DFT results

| compound | space group | functional | largest clamped Pockels coefficient r [pm/V] | clamped n³r over the permittivity along the field in the best direction [pm/V] | largest clamped n³r [pm/V] |
|---|---|---|---|---|---|
| AgPN2 | I-42d, #122 | at 0 K, r²SCAN | 1.65 | 1.92 | 21.4 |